Task: estimate the PBEsol on r2SCAN+rVV10 geometries result for a vacuum-separated HfO2 (001) slab containing 6 cation planes and constructed from the tetragonal structure (space group P42/nmc) (indexed on a 3.6 × 3.6 × 5.2 Å cell, with 2 × (O replaced by NH) on each face per 25 Å² cell) (remark: not checked against measurements; it may have no barrier to the lower form; sensitive to the arrangement of H; only metastable).
Answer: magnitude of the difference between its faces' vacuum levels 0.00 eV

Task: estimate the r2SCAN on r2SCAN+rVV10 geometries result for a free-standing (112) film of 6 cation layers cut from anatase (I41/amd) TiO2 (with 1 HCl taken up on each face per 29 Å² cell) (remark: not checked against measurements; sensitive to the arrangement of H).
Answer: magnitude of the difference between its faces' vacuum levels 0.01 eV

Q: What does PBEsol on r2SCAN+rVV10 geometries give for a free-standing (010) slab of monoclinic (P21/c) ZrO2 with 6 cation layers (with 2 H2O taken up on each face per 27 Å² cell) (remark: not checked against measurements; sensitive to the arrangement of H)?
A: The magnitude of the difference between its faces' vacuum levels is 0.54 eV.

Task: estimate the LDA on r2SCAN+rVV10 geometries result for a free-standing (0001) film of 4 cation layers cut from hexagonal (P-3m1) La2O3 (indexed on a 3.9 × 3.9 × 6.1 Å cell, 2×2 cell, with 3 H2O taken up on each face per 53 Å² cell) (remark: not checked against measurements; the film left that phase as it relaxed, and what it became depends on the search; the phase may yet survive in DFT; sensitive to the arrangement of H).
Answer: magnitude of the difference between its faces' vacuum levels 0.00 eV